Simulation summary

## BaSr2Zn in P4mm, tetragonal
r²SCAN results
elastic constant C11: 35.0 GPa
elastic constant C12: 4.1 GPa
elastic constant C13: 9.2 GPa
elastic constant C33: 27.0 GPa
elastic constant C44: 9.8 GPa
elastic constant C66: 8.4 GPa

## FeAlCrO4 in C2/c, monoclinic
r²SCAN+U results
elastic constant C44: 112 GPa
elastic constant C55: 111 GPa
elastic constant C66: 112 GPa
elastic constant C15: 9.4 GPa
elastic constant C25: 16.0 GPa
elastic constant C35: 16.2 GPa

## Y2GeO5 in C2/c
r²SCAN results
elastic constant C44: 49.8 GPa
elastic constant C55: 70.3 GPa
elastic constant C66: 43.9 GPa
elastic constant C15: -10.2 GPa
elastic constant C25: -1.0 GPa
elastic constant C35: 22.4 GPa

## LuNiGa2 in Cmcm, orthorhombic
r²SCAN results
elastic constant C44: 73.6 GPa
elastic constant C55: 109 GPa
elastic constant C66: 53.0 GPa

## La4PtAg in F-43m, cubic
r²SCAN results
elastic constant C11: 61.0 GPa
elastic constant C12: 39.8 GPa
elastic constant C44: 14.9 GPa

## LaRu2Ga2 in I4/mmm, tetragonal
r²SCAN results
elastic constant C11: 115 GPa
elastic constant C12: 114 GPa
elastic constant C13: 91.6 GPa
elastic constant C33: 142 GPa
elastic constant C44: 12.1 GPa
elastic constant C66: 64.2 GPa

## Mn6O5F7 in C2, monoclinic
r²SCAN+U results
elastic constant C44: 31.7 GPa
elastic constant C55: 82.9 GPa
elastic constant C66: 32.4 GPa
elastic constant C15: -9.9 GPa
elastic constant C25: 26.5 GPa
elastic constant C35: -16.1 GPa

## Co2Ni3Ir in Cmmm, orthorhombic
r²SCAN results
elastic constant C44: 151 GPa
elastic constant C55: 134 GPa
elastic constant C66: 178 GPa

## ordered Ba0.25Sr0.75Mg in P4/mmm, tetragonal
r²SCAN results
elastic constant C11: 26.0 GPa
elastic constant C12: 16.8 GPa
elastic constant C13: 15.6 GPa
elastic constant C33: 26.2 GPa
elastic constant C44: 19.0 GPa
elastic constant C66: 20.6 GPa

## TaCuAl in Amm2
r²SCAN results
elastic constant C44: 112 GPa
elastic constant C55: 107 GPa
elastic constant C66: 112 GPa

## Sc2PtAl3 in R-3m
r²SCAN results
elastic constant C11: 216 GPa
elastic constant C12: 62.9 GPa
elastic constant C13: 71.6 GPa
elastic constant C33: 250 GPa
elastic constant C44: 78.3 GPa
elastic constant C14: 2.9 GPa

## Tl2Te3O7 in P-1
r²SCAN results
elastic constant C44: 11.7 GPa
elastic constant C55: 11.7 GPa
elastic constant C66: 13.3 GPa
elastic constant C14: 6.2 GPa
elastic constant C15: 2.4 GPa
elastic constant C16: 0.9 GPa

## Au6Sn2Sb in C2/m, monoclinic
r²SCAN results
elastic constant C11: 160 GPa
elastic constant C12: 109 GPa
elastic constant C13: 81.2 GPa
elastic constant C22: 119 GPa
elastic constant C23: 64.0 GPa
elastic constant C33: 99.8 GPa

## YRhPdSi2 in I-4m2
r²SCAN results
elastic constant C11: 221 GPa
elastic constant C12: 85.0 GPa
elastic constant C13: 127 GPa
elastic constant C33: 253 GPa
elastic constant C44: 84.9 GPa
elastic constant C66: 65.9 GPa

## C20H14F4I2N4O2 in P-1, triclinic
r²SCAN+rVV10 results
elastic constant C11: 27.8 GPa
elastic constant C12: 8.1 GPa
elastic constant C13: 17.2 GPa
elastic constant C22: 12.3 GPa
elastic constant C23: 10.1 GPa
elastic constant C33: 38.1 GPa

## HfZr2TaN4 in P2/m, monoclinic
r²SCAN results
elastic constant C44: 207 GPa
elastic constant C55: 205 GPa
elastic constant C66: 161 GPa
elastic constant C15: -61.1 GPa
elastic constant C25: 61.2 GPa
elastic constant C35: 0.7 GPa

## ordered Cs0.5Rb2.5Bi in P3m1, trigonal
r²SCAN+rVV10 results
elastic constant C11: 20.1 GPa
elastic constant C12: 9.3 GPa
elastic constant C13: 3.5 GPa
elastic constant C33: 23.2 GPa
elastic constant C44: 3.5 GPa
elastic constant C14: 0.1 GPa

## Ta8Nb2Au in C2/m, monoclinic
r²SCAN results
elastic constant C11: 270 GPa
elastic constant C12: 166 GPa
elastic constant C13: 162 GPa
elastic constant C22: 276 GPa
elastic constant C23: 161 GPa
elastic constant C33: 268 GPa

## TaNiGe in Pnma, orthorhombic
r²SCAN results
elastic constant C11: 337 GPa
elastic constant C12: 187 GPa
elastic constant C13: 120 GPa
elastic constant C22: 306 GPa
elastic constant C23: 194 GPa
elastic constant C33: 325 GPa

## MgNiCo5O12 in P1, triclinic
r²SCAN+U+rVV10 results
elastic constant C44: 20.4 GPa
elastic constant C55: 20.9 GPa
elastic constant C66: 128 GPa
elastic constant C14: 0.0 GPa
elastic constant C15: -4.6 GPa
elastic constant C16: 2.2 GPa

## TlCr5Se8 in C2/m, monoclinic
r²SCAN results
elastic constant C46: 8.4 GPa

## potassium tetrachloroborate (KBCl4) in P2_1/m, monoclinic
r²SCAN+rVV10 results
elastic constant C44: 2.0 GPa
elastic constant C55: 10.9 GPa
elastic constant C66: 1.8 GPa
elastic constant C15: 0.2 GPa
elastic constant C25: -1.4 GPa
elastic constant C35: 1.6 GPa

## LaIr2Sn2 in P4/nmm, tetragonal
r²SCAN results
elastic constant C11: 184 GPa
elastic constant C12: 104 GPa
elastic constant C13: 115 GPa
elastic constant C33: 206 GPa
elastic constant C44: 36.0 GPa
elastic constant C66: 41.1 GPa

## Bi2MnInO6 in P1, triclinic
r²SCAN+U results
elastic constant C44: 55.1 GPa
elastic constant C55: 46.2 GPa
elastic constant C66: 58.5 GPa
elastic constant C14: -20.9 GPa
elastic constant C15: -4.4 GPa
elastic constant C16: 13.8 GPa

## C5H4MgN2O5 in P2_1, monoclinic
r²SCAN+rVV10 results
elastic constant C46: -0.6 GPa

## C8H12CdN8O4 in P21/c
r²SCAN+rVV10 results
elastic constant C46: -1.4 GPa

## Sr3UO2(TeO3)4 in C2/c
r²SCAN results
elastic constant C44: 25.6 GPa
elastic constant C55: 17.2 GPa
elastic constant C66: 27.7 GPa
elastic constant C15: -12.7 GPa
elastic constant C25: -4.5 GPa
elastic constant C35: -6.3 GPa

## RbGd2CuS4 in Cmcm, orthorhombic
r²SCAN results
elastic constant C44: 26.2 GPa
elastic constant C55: 31.6 GPa
elastic constant C66: 42.8 GPa

## Ba2SrWO6 in P2_1/c, monoclinic
r²SCAN results
elastic constant C46: 3.5 GPa

## BaMg12 in I4/mmm
r²SCAN results
elastic constant C11: 82.0 GPa
elastic constant C12: 7.0 GPa
elastic constant C13: 15.2 GPa
elastic constant C33: 69.1 GPa
elastic constant C44: 21.0 GPa
elastic constant C66: 21.5 GPa

## Mn2Zn6Ge in C2/m
r²SCAN results
elastic constant C11: 145 GPa
elastic constant C12: 65.1 GPa
elastic constant C13: 64.0 GPa
elastic constant C22: 136 GPa
elastic constant C23: 55.3 GPa
elastic constant C33: 134 GPa

## LaYIn2Se4 in P2/m, monoclinic
r²SCAN+rVV10 results
elastic constant C44: 25.0 GPa
elastic constant C55: 24.5 GPa
elastic constant C66: 25.2 GPa
elastic constant C15: -9.6 GPa
elastic constant C25: 10.3 GPa
elastic constant C35: 0.0 GPa